DFT results

crystal  space group  functional  remark  electron band mass [m_0]  experiment
CaCdHgF6  Imm2, orthorhombic  r²SCAN  -  0.51  -
Nb2VMn3Al6  Imm2, orthorhombic  r²SCAN  doubtful  0.62  -
SrPbSO6  P312, trigonal  GGA-PBEsol  -  0.42  -
AgCuAl2S4  I-4  GGA-PBEsol  -  0.20  -
InAlS2  P-1, triclinic  WC  doubtful: the gap is so narrow that the bands may be inverted  0.19  -
NaCl-type strontia  -  AM05  -  0.51  electron mass = 0.77 m_e (polaron, Hall mobility)
Cs3LaSc2S6  Cm, monoclinic  HSE  doubtful  0.63  -
Cu2CdSiSeSTe2  P1  LDA  -  0.08  -